Calculated properties

Calculations on a Ga atom (bonded to 4 O; 3.85 Å from the defect) at an O vacancy holding one H (charge +1; as H on metal; the missing O was bonded to 1 Ga and 3 Zn; nearest metals Ga at 1.8 Å, Zn at 2.1 Å, Zn at 2.6 Å, Zn at 2.8 Å and Ga at 3.2 Å) in amorphous GaZnO_x (Ga/Zn = 1/5) with HSE06 on r²SCAN geometries (remark: such values missed their lab check; a learned potential made the glass) yield a quadrupole coupling C_Q of ⁷¹Ga of 34.9 MHz.
Calculations on vacancy-mediated beryllium diffusion in Al3 Ru2 in I4/mmm (substituting for Al, as a complex with a vacant Al site) with r2SCAN yield a Bader charge of Be (at the transition state) of 1.49 e, a magnetic moment of Be (at the transition state) of 0 μB, a relaxation volume (at the transition state) of -10.5 Å³, a shortest Be-Ru distance (at the transition state) of 2.40 Å and a shortest Be-Al distance (at the transition state) of 2.49 Å.
Calculations on a shorted capacitor of polar (Pca21) HfO2 (001) between Pt(110) electrodes (8 cation planes thick, fcc Pt strained to fit the film, abrupt single-domain model, polarization counted from cubic fluorite, polarized from bottom to top, with one O moved from the film's outermost layer into the electrode at the bottom interface, one per 79 Å², neutral cell, planes counted from the interface that the polarization points away from) with r²SCAN+rVV10 (remark: not checked against measurements; the electrode is strained by up to 6.2%; an electrode reconstructed; the defect may be spread over several sites) yield an out-of-plane polar cation-anion offset in cation plane 2 of 0.30 Å, an out-of-plane polar cation-anion offset in cation plane 3 of 0.31 Å, an out-of-plane polar cation-anion offset in cation plane 4 of 0.31 Å, an out-of-plane polar cation-anion offset in cation plane 5 of 0.31 Å, an out-of-plane polar cation-anion offset in cation plane 6 of 0.32 Å and an out-of-plane polar cation-anion offset in cation plane 7 of 0.34 Å.
With DD-RSH-CAM, we obtain for Mn on Ga's site in GaAl3P4 in P-43m (an ordered alloy) (remark: a charge may not be stable; this method missed its lab check on levels) a zero phonon line (electron capture at charge 0) of 2.04 eV, a relaxation energy (electron capture at charge 0) of 0.20 eV, a mean phonon energy (electron capture at charge 0) of 39 meV, a lower bound on the Huang Rhys factor (electron capture at charge 0) of 5.2, a classical barrier to nonradiative capture (electron capture at charge 0) of 4.21 eV and an emission peak if radiative (electron capture at charge 0) of 1.84 eV.